Simulation summary

crystal & system & method & remark & result \\
\hline
low-density a-InGaZnO$_4$ model with ρ = 5.24 g·cm⁻³ & O atom (bonded to 1 Ga and 2 Zn; 3.13 Å from the defect) at an O vacancy (charge 0; the missing O was bonded to 1 In, 1 Ga and 1 Zn; nearest metals In at 1.4 Å, Ga at 1.4 Å, Zn at 2.6 Å, Zn at 3.4 Å and Zn at 3.5 Å) & r²SCAN & such values missed their lab check; a learned potential made the glass & quadrupole coupling C_Q of ¹⁷O 4.75 MHz; field-gradient asymmetry η 0.52 \\
non-crystalline In–Ga–Zn oxide with [In]:[Ga]:[Zn] = 2:1:2 & O atom (bonded to 3 In at 2.04 to 2.11 Å), pristine structure from quench run 4 & LAK on r2SCAN geometries & such values missed their lab check; a learned potential made the glass & quadrupole coupling C_Q of ¹⁷O 3.14 MHz \\
non-crystalline In–Ga–Zn oxide with [In]:[Ga]:[Zn] = 1:1:4 & O atom (bonded to 1 In, 1 Ga and 1 Zn; 2.80 Å from the defect) at interstitial H (charge -1; as H on metal; nearest metals Zn at 1.6 Å, Zn at 1.7 Å, Zn at 2.9 Å, Ga at 3.2 Å and In at 3.5 Å) & r²SCAN & such values missed their lab check; a learned potential made the glass; usually not the lowest form at this charge; includes a lasting rearrangement of the glass & quadrupole coupling C_Q of ¹⁷O 3.70 MHz; field-gradient asymmetry η 0.48 \\
amorphous In-Ga-O with In:Ga = 1:1 & O atom (bonded to 1 In and 2 Ga; 3.92 Å from the defect) at interstitial H (charge -1; as a hydroxyl; nearest metals Ga at 2.3 Å, In at 2.5 Å, In at 2.8 Å, In at 3.1 Å and In at 3.4 Å) & r²SCAN & such values missed their lab check; a learned potential made the glass; metals trap two of the electrons, and in HSE06 such forms are almost never as stable as charge +1; includes a lasting rearrangement of the glass & quadrupole coupling C_Q of ¹⁷O 6.42 MHz; field-gradient asymmetry η 0.25 \\
non-crystalline In–Ga–Zn oxide with [In]:[Ga]:[Zn] = 4:1:1 & O atom (bonded to 2 In, 1 Ga and 1 Zn at 1.85 to 2.43 Å), pristine structure from quench run 3 & HSE06 on r2SCAN geometries & such values missed their lab check; a learned potential made the glass & quadrupole coupling C_Q of ¹⁷O 3.61 MHz \\
non-crystalline In–Ga–Zn oxide with [In]:[Ga]:[Zn] = 4:2:3 & O atom (bonded to 1 In and 2 Ga at 1.85 to 2.19 Å), pristine structure from quench run 5 & r2SCAN with semicore states & such values missed their lab check; a learned potential made the glass & quadrupole coupling C_Q of ¹⁷O 4.79 MHz \\
amorphous In-Zn-O with In:Zn = 1:1 & O atom (bonded to 2 In and 1 Zn; 3.30 Å from the defect) at interstitial H (charge -1; as H on metal; nearest metals Zn at 1.7 Å, In at 1.9 Å, Zn at 2.5 Å, Zn at 3.2 Å and In at 3.3 Å) & HSE06 on r2SCAN geometries & such values missed their lab check; a learned potential made the glass; usually not the lowest form at this charge & quadrupole coupling C_Q of ¹⁷O 5.81 MHz \\
non-crystalline In–Ga–Zn oxide with [In]:[Ga]:[Zn] = 3:1:1 & O atom (bonded to 4 In; 3.11 Å from the defect) at an O vacancy holding one H (charge +1; as H on metal; the missing O was bonded to 1 In and 3 Zn; nearest metals In at 2.0 Å, Zn at 2.1 Å, Zn at 2.2 Å, Zn at 2.7 Å and Zn at 3.2 Å) & r²SCAN & such values missed their lab check; a learned potential made the glass; the sign means little, as η is near 1 & quadrupole coupling C_Q of ¹⁷O -2.50 MHz; field-gradient asymmetry η 0.98 \\
non-crystalline In–Ga–Zn oxide with [In]:[Ga]:[Zn] = 1:3:2 & O atom (bonded to 1 In, 1 Ga and 1 Zn; 3.14 Å from the defect) at an O vacancy (charge 0; the missing O was bonded to 1 In, 1 Ga and 1 Zn; nearest metals Ga at 1.4 Å, Zn at 1.6 Å, In at 2.4 Å, Ga at 3.1 Å and In at 3.4 Å) & r²SCAN & such values missed their lab check; a learned potential made the glass & quadrupole coupling C_Q of ¹⁷O 5.56 MHz; field-gradient asymmetry η 0.28 \\
non-crystalline In–Ga–Zn oxide with [In]:[Ga]:[Zn] = 3:1:2 & O atom (bonded to 3 In and 1 Zn; 3.60 Å from the defect) at an O vacancy (charge 0; the missing O was bonded to 2 In and 1 Ga; nearest metals In at 1.7 Å, In at 1.9 Å, Ga at 2.3 Å, In at 3.3 Å and In at 3.7 Å) & LAK on r2SCAN geometries & such values missed their lab check; a learned potential made the glass; it may ionize in a larger cell & quadrupole coupling C_Q of ¹⁷O 3.41 MHz \\
amorphous In2O3 & O atom (bonded to 3 In; 2.83 Å from the defect) at an O vacancy holding one H (charge -1; as H on metal; the missing O was bonded to 3 In; nearest metals In at 2.1 Å, In at 2.4 Å, In at 2.5 Å, In at 3.2 Å and In at 3.6 Å) & r²SCAN & such values missed their lab check; a learned potential made the glass; it may ionize in a larger cell; metals trap two of the electrons, and in HSE06 such forms are almost never as stable as charge +1; includes a lasting rearrangement of the glass & quadrupole coupling C_Q of ¹⁷O 4.25 MHz; field-gradient asymmetry η 0.58 \\
non-crystalline In–Ga–Zn oxide with [In]:[Ga]:[Zn] = 1:1:2 & O atom (bonded to 1 In, 1 Ga and 1 Zn; 3.45 Å from the defect) at interstitial H (charge +1; as a hydroxyl; nearest metals Zn at 2.3 Å, Zn at 2.5 Å, Ga at 2.5 Å, In at 2.9 Å and Ga at 3.0 Å) & HSE06 on r2SCAN geometries & such values missed their lab check; a learned potential made the glass & quadrupole coupling C_Q of ¹⁷O 5.07 MHz \\
non-crystalline In–Ga–Zn oxide with [In]:[Ga]:[Zn] = 2:2:1 & O atom (bonded to 4 In at 2.13 to 2.34 Å), pristine structure from quench run 7 & r2SCAN with semicore states & such values missed their lab check; a learned potential made the glass & quadrupole coupling C_Q of ¹⁷O -2.65 MHz \\
amorphous In-Ga-O with In:Ga = 3:1 & O atom (bonded to 2 In and 1 Ga at 1.87 to 2.12 Å) (the lower in coupling of 2 such), pristine structure from quench run 1 & LAK on r2SCAN geometries & such values missed their lab check; a learned potential made the glass & quadrupole coupling C_Q of ¹⁷O 3.51 MHz \\
amorphous form of Ga$_2$O$_3$ & O atom (bonded to 3 Ga; 3.87 Å from the defect) at interstitial H (charge +1; as a hydroxyl; nearest metals Ga at 2.4 Å, Ga at 2.5 Å, Ga at 2.7 Å, Ga at 3.1 Å and Ga at 3.3 Å) & r²SCAN & such values missed their lab check; a learned potential made the glass; includes a lasting rearrangement of the glass & quadrupole coupling C_Q of ¹⁷O 4.51 MHz; field-gradient asymmetry η 0.48 \\
amorphous In-Zn oxide (In:Zn = 1:5) & O atom (neighbours Zn at 1.94 Å (which has 4 O), In at 2.10 Å (5 O), In at 2.16 Å (5 O), Zn at 2.21 Å (4 O); 2.56 Å from the defect) at interstitial H (charge -1; as H on metal; nearest metals Zn at 1.6 Å, In at 2.1 Å, Zn at 2.6 Å, Zn at 3.2 Å and Zn at 3.2 Å) & HSE06 on r2SCAN geometries & such values missed their lab check; a learned potential made the glass; usually not the lowest form at this charge & quadrupole coupling C_Q of ¹⁷O 3.52 MHz; field-gradient asymmetry η 0.82 \\
non-crystalline In–Ga–Zn oxide with [In]:[Ga]:[Zn] = 2:1:1 & O atom (bonded to 1 In, 1 Ga and 1 Zn; 3.04 Å from the defect) at an O vacancy holding one H (charge +1; as H on metal; the missing O was bonded to 1 Ga and 2 Zn; nearest metals Ga at 1.9 Å, Zn at 2.0 Å, Zn at 2.8 Å, Zn at 3.0 Å and Zn at 3.3 Å) & HSE06 on r2SCAN geometries & such values missed their lab check; a learned potential made the glass; the sign means little, as η is near 1 & quadrupole coupling C_Q of ¹⁷O 3.97 MHz \\
non-crystalline In–Ga–Zn oxide with [In]:[Ga]:[Zn] = 5:1:3 & O atom (bonded to 1 In, 1 Ga and 1 Zn at 1.85 to 2.13 Å), pristine structure from quench run 1 & HSE06 on r2SCAN geometries & such values missed their lab check; a learned potential made the glass & quadrupole coupling C_Q of ¹⁷O 4.60 MHz \\
amorphous Ga-Zn-O with Ga:Zn = 1:2 & O atom (bonded to 1 Ga and 2 Zn; 2.91 Å from the defect) at interstitial H (charge -1; as H on metal; nearest metals Zn at 1.6 Å, Zn at 1.6 Å, Zn at 2.6 Å, Zn at 2.8 Å and Zn at 3.5 Å) & r²SCAN & such values missed their lab check; a learned potential made the glass; usually not the lowest form at this charge; includes a lasting rearrangement of the glass & quadrupole coupling C_Q of ¹⁷O 3.12 MHz; field-gradient asymmetry η 0.28 \\
amorphous Ga-Zn-O with Ga:Zn = 1:1 & O atom (bonded to 2 Ga and 1 Zn; 3.54 Å from the defect) at an O vacancy (charge +2; the missing O was bonded to 1 Ga and 3 Zn; nearest metals Ga at 2.5 Å, Zn at 2.6 Å, Zn at 2.7 Å, Zn at 2.8 Å and Ga at 3.6 Å) & r²SCAN & such values missed their lab check; a learned potential made the glass; includes a lasting rearrangement of the glass & quadrupole coupling C_Q of ¹⁷O 5.03 MHz; field-gradient asymmetry η 0.65 \\
amorphous Ga-Zn-O with Ga:Zn = 5:1 & O atom (bonded to 3 Ga at 1.84 to 1.96 Å), pristine structure from quench run 1 & r²SCAN & such values missed their lab check; a learned potential made the glass & quadrupole coupling C_Q of ¹⁷O 5.64 MHz; field-gradient asymmetry η 0.59 \\